YSc3InN5 (Imm2), (010)-oriented surface, 6.9 Å film
functional: DFT (PBEsol)
valence band maximum below the vacuum level: 3.74 eV

ordered Ge0.2Si0.8C (I-4), Ge-site Sb, 1 in 4
functional: PET-OMAD-S (machine-learned potential)
substitution energy E_sub: 1.91 eV

Pb3SnTe3S (P4/mmm)
functional: LDA (VWN)
remark: doubtful: it includes the strain energy of another functional's geometry
energy relative to the composition-weighted average of Pb3SnS4 and Pb3SnTe4 in their P4/mmm forms: 63.44 meV/atom

SnPt2S2Se4 (C2), 2D sheet, 2 layers
functional: r2SCAN+D3(BJ)
m_h* (harmonic average over directions): 1.101 mₑ

Sr2Pb2Bi2AsCl3 (Cm)
functional: PET-MAD-S 1.6 (machine-learned potential)
mean atomic volume: 31.9 Å³ per atom

Sb3GaSe4Te2 (Cm), 2D sheet, 1 layer
functional: r2SCAN+D3(BJ)
mean NN distance: 2.730 Å
thickness excluding van der Waals radii: 6.757 Å
unit cell dimension a: 4.014 Å
lattice constant b: 7.160 Å

C54-titanium disilicide, (100)-oriented surface, 6.0 Å film
functional: DFT (PBE)
mean density of states in a window of roughly ±0.2 eV centred on E_F: 0.694 states/eV per atom

ordered SnS1.25Se0.75 (Pm), 2D sheet, 1 layer
functional: LAK
remark: doubtful: it includes the strain energy of another functional's geometry
E_f: -0.41 eV per atom